Simulation summary

Formula & Space group & Case & Method & Total spin population on the C atoms [electrons] & Total spin population on the Hg atoms [electrons] & Total spin population on the Si atoms [electrons] \\
\hline
4H-SiC & P63mc & Hg on Si's site, 4H polytype, charge -1, spin 1/2, on the hexagonal site of Si, about C1 symmetry & HSE06 & 0.84 & 0.11 & 0.05 \\